Ru₄Y₃Si₁₂ (No. 64) was studied in DFT-PBEsol, where its plasma frequency along the a axis equals 1.8 eV, its Drude plasma frequency along b equals 2.0 eV and its ω_p (E ∥ c) equals 2.0 eV.

Within DFT (r2SCAN), skutterudite IrSb₃ (remark: without LO-TO splitting) is found to have a highest optical phonon frequency at Γ of 210 cm⁻¹.